Calculated properties

Formula & Space group & System & Method & Cell volume per atom [Å³ per atom] \\
\hline
cadmium mercury zinc selenide Cd$_2$Hg$_2$ZnSe$_5$ & I$\bar{4}$m2 & +2% uniaxial strain along [001] & N12 & 27.7 \\
lutetium zirconium iron germanide LuZrFeGe$_2$ & C2/m & - & PBEsol & 17.1 \\
Pb$_2$Zn$_2$Se$_3$Te & P3m1 & - & PET-OMat-S (machine-learned potential) & 32.0 \\
Ti2MoWAg6Al6 & Fmmm & +1.2% uniaxial strain along [010] & PBEsol & 16.0 \\